Crystal & System & Functional & Remark & 1σ site-to-site variation in initial-state ΔBE(C 1s) [eV] \\
\hline
SiO2 on the polar faces of 4H-SiC (model 4) & mean line of the regular C atoms inside the 4H-SiC in a stack & PBEsol on HSE06 geometries & one small model of the interface & 0.08 \\